{"formula": "GeSe", "case": "two-dimensional structure, constrained to the GeS lattice", "xc": "LDA", "remark": "doubtful: the gap is so narrow that the bands may be inverted", "hole effective mass mh* harmonically averaged over directions [m₀]": 0.047}
{"formula": "LaYTa2O8", "sg": "C2", "xc": "r²SCAN", "hole effective mass mh* harmonically averaged over directions [m₀]": 1.962, "VRH shear modulus G [GPa]": 67.60, "polycrystalline Young's modulus (Hill) [GPa]": 176.3, "Poisson's ratio (Voigt–Reuss–Hill average)": 0.304, "longitudinal sound velocity vl (polycrystalline) [km s⁻¹]": 5.617}
{"formula": "cubic PbTiO3", "sg": "Pm-3m", "case": "constrained to the PbZrO3 lattice", "xc": "revPBE", "remark": "doubtful", "hole effective mass mh* harmonically averaged over directions [m₀]": 1.820}
{"formula": "γ-Si3N4", "sg": "Fd-3m", "xc": "GLLB-SC", "remark": "doubtful", "hole effective mass mh* harmonically averaged over directions [m₀]": 0.903}
{"formula": "rhombohedral Cd3InScO6", "sg": "R3m", "xc": "r²SCAN", "hole effective mass mh* harmonically averaged over directions [m₀]": 1.221}
{"formula": "hexagonal Sr3SSe2", "sg": "P-6m2", "xc": "LDA", "hole effective mass mh* harmonically averaged over directions [m₀]": 0.860}
{"formula": "monoclinic WMoS2Se2", "sg": "Pm", "case": "under biaxial strain of -4.5% in the (001) plane, other dimensions fixed", "xc": "GLLB-SC", "hole effective mass mh* harmonically averaged over directions [m₀]": 0.980}
{"formula": "monoclinic SnWO5", "sg": "Pm", "case": "biaxially strained by -0.5% in the (001) plane", "xc": "GGA-PBEsol", "remark": "doubtful", "hole effective mass mh* harmonically averaged over directions [m₀]": 2.086}
{"formula": "SrCa3Zn2P4", "sg": "Amm2", "xc": "GGA-PBEsol", "remark": "doubtful: the gap is so narrow that the bands may be inverted", "hole effective mass mh* harmonically averaged over directions [m₀]": 0.409}
{"formula": "orthorhombic Bi2Al4O9", "sg": "Pbam", "case": "under biaxial strain of -2.25% in the (001) plane, other dimensions fixed", "xc": "LAK", "hole effective mass mh* harmonically averaged over directions [m₀]": 1.700}
{"formula": "tetragonal CsPb2I5", "sg": "I4/mcm", "xc": "LDA", "hole effective mass mh* harmonically averaged over directions [m₀]": 0.825}
{"formula": "cubic BaTiO3", "case": "uniaxial strain ε = -1% along [111]", "xc": "GGA-PBEsol", "remark": "doubtful", "hole effective mass mh* harmonically averaged over directions [m₀]": 1.122}
{"formula": "cubic SrSnO3", "xc": "GGA-PBE", "remark": "doubtful", "hole effective mass mh* harmonically averaged over directions [m₀]": 1.015}
{"formula": "calcite-type NiCO3", "xc": "GGA-PBEsol", "remark": "doubtful", "hole effective mass mh* harmonically averaged over directions [m₀]": 3.156}
{"formula": "rhombohedral Sr2HgB2O6", "sg": "R-3m", "case": "biaxially strained by -1% in the (0001) plane", "xc": "GGA-PBEsol", "remark": "doubtful", "hole effective mass mh* harmonically averaged over directions [m₀]": 1.220}
{"formula": "InGa2P2As", "sg": "P3m1", "xc": "r²SCAN", "hole effective mass mh* harmonically averaged over directions [m₀]": 0.183}